r²SCAN+U run on Lu2CuO4 (I4/mmm) finished: bulk modulus = 171 GPa
r²SCAN run on Lu2Sr2O5 (#164) finished: density = 7.59 g/cm³, energy above competing phases = 188 meV/atom, cohesive energy = 6.24 eV/atom
r²SCAN run on Ni3AlH (Pm-3m), (100) surface, no spin finished: surface energy = 2.28 J/m²
r²SCAN run on CdBaO2 (#122) finished: formation energy = -1.96 eV per atom
r²SCAN run on phosphorus pentoxide (#82) finished: net magnetic moment = 0.00 μB per atom
r²SCAN run on Sn5Fe3La2 (#47) finished: calculated band gap = 0.00 eV
HSE run on Fe16Al4Ge3O32 (P1) finished: calculated band gap = 1.27 eV
G₀W₀@HSE06 with spin-orbit coupling run on Sb2Po2Te (#164) finished: inversion energy by G0W0 (negative if inverted) = -0.67 eV, margin of the class by G0W0 = 0.51 eV, lasting inversion energy by G0W0 = -0.51 eV
r²SCAN run on Y2Mn3Al (R-3m), (10-11) surface finished: surface energy = 1.42 J/m²
r²SCAN run on Sr3O2 (#14) (remark: the magnetic order is undecided) finished: net magnetic moment = 0.02 μB per atom
r²SCAN run on RuCoVSi (#129), (102)-oriented surface finished: work function = 4.29 eV
r²SCAN run on MnScB4 (#55) finished: net magnetic moment = 0.00 μB per atom